| Compound | System | Theory | Remark | Electronic energy of reaction [eV] | Free energy of reaction, ΔG_r, at 200 °C and a partial pressure of 1 bar for each gas [eV] | Free energy of reaction, ΔG_r, at 300 °C and a partial pressure of 1 bar for each gas [eV] | Free energy of reaction, ΔG_r, at 400 °C and a partial pressure of 1 bar for each gas [eV] |
|---|---|---|---|---|---|---|---|
| the reaction Ni(iPr-dad)2(g) + 2 SiH3CH3(g) → NiSi2(s) + 8/3 CH3C(CH2)NH2(g) + 4/3 CH2CNH(g) + 11/3 C2H4(g) + 10/3 H2(g) | iPr-dad: 1,4-diisopropyl-1,4-diazabutadiene | RPBE//rev-vdW-DF2 | this method missed its lab check, putting depositions too far uphill | 3.42 | -3.23 | -4.48 | -5.73 |
| the reaction Ir(CH2CHCHCH2)Cp(g) + 2 HCHO(g) → Ir(s) + 9/2 C2H2(g) + 2 CO(g) + 3 H2(g) | - | RPBE//rev-vdW-DF2 | this method missed its lab check, putting depositions too far uphill | 8.89 | 3.31 | 2.33 | 1.35 |
| reaction MoO2Cl2(g) + 3/2 Si2H6(g) → Mo(s) + SiCl2(g) + 2 SiO(g) + 9/2 H2(g) | - | r²SCAN+rVV10//rev-vdW-DF2 | this method missed its lab check, putting depositions too far uphill | 3.73 | 0.52 | -0.09 | -0.70 |
| reaction Rh(CH2CHCH2)(CO)2(g) + 3/2 HCOOH(g) → Rh(s) + 3/2 CO2(g) + 3/2 C2H2(g) + 2 CO(g) + 5/2 H2(g) | - | rev-vdW-DF2 | this method missed its lab check, putting depositions too far uphill | 4.61 | 0.84 | 0.19 | -0.46 |
| reaction RuCp2(g) + 25 O3(g) → Ru(s) + 10 CO2(g) + 25 O2(g) + 5 H2O(g) | - | r²SCAN+rVV10//rev-vdW-DF2 | this method missed its lab check, putting depositions too far uphill | -97.34 | -106.59 | -108.63 | -110.61 |
| the reaction Ti(CH3)2Cp2(g) + 3 Al(CH3)3(g) + 13/2 H2(g) → Al3Ti(s) + 2 CpH(g) + 11 CH4(g) | - | optB88-vdW//rev-vdW-DF2 | this method missed its lab check, putting depositions too far uphill | -6.41 | -6.27 | -6.44 | -6.57 |
| reaction 6 Al(CH3CH(CH2)CH3)3(g) + Ru(C6H6)(chd)(g) → RuAl6(s) + chd(g) + C6H6(g) + 17/2 CH3CH(CH3)CH3(g) + 19/2 CH3C(CH2)CH3(g) + 1/2 H2(g) | chd: 1,3-cyclohexadiene | r²SCAN+rVV10//rev-vdW-DF2 | this method missed its lab check, putting depositions too far uphill | -2.28 | -12.58 | -14.58 | -16.56 |